Ga3 In2 N4 Sb1 [Cm, No. 8] by r²SCAN -> mean distance d_avg of the 4 nearest atoms from the N site 2.080 Å
Al1 As3 B3 N1 [Pm, No. 6] by r²SCAN -> mean distance d_avg of the 4 nearest atoms from the N site 1.654 Å